At the optB86b-vdW level, ordered PdSe1.25S0.75 [#146] (remark: doubtful: it includes the strain energy of another functional's geometry) shows a mixing energy relative to PdSe2 and PdS2 in the Pa-3 structure of 18.49 meV/atom.